## trigonal Pt3Pd3GeSi2 (P31m), neutral Si on the Pd site, 27-atom supercell
optB88-vdW results
density of states within about 0.4 eV of the Fermi level: 0.300 states/eV per atom